DFT results

amorphous InGaZnO4 quenched at 270 K/ps, O atom (bonded to 1 In, 1 Ga and 1 Zn; 2.58 Å from the defect) at interstitial H (charge -1; as H on metal; nearest metals Zn at 1.6 Å, In at 1.8 Å, Zn at 3.0 Å, Ga at 3.2 Å and In at 3.3 Å) / DFT-r2SCAN (remark: such values missed their lab check; a learned potential made the glass; usually not the lowest form at this charge; includes a lasting rearrangement of the glass) / quadrupole coupling C_Q of ¹⁷O: 5.45 MHz / field-gradient asymmetry η: 0.15